Calculated properties

## trigonal InAl2N3 (P3m1), -1.5% [0001] uniaxial strain
PBEsol+D3(BJ) results
atomic volume: 12 Å³/atom

## hexagonal Li5Se (P-62m), keeping the Ag5Se lattice
HISS results
calculated E_gap: 0.0 eV